DFT results

crystal; case; theory; remark; ¹⁷O quadrupolar coupling constant C_Q [MHz]
a-InGaZnO₄ (cooling rate 270 K/ps); O atom (bonded to 1 In and 2 Ga at 1.86 to 2.22 Å), defect-free, quenched sample 7; r2SCAN with semicore states; "such values missed their lab check; a learned potential made the glass"; 5.58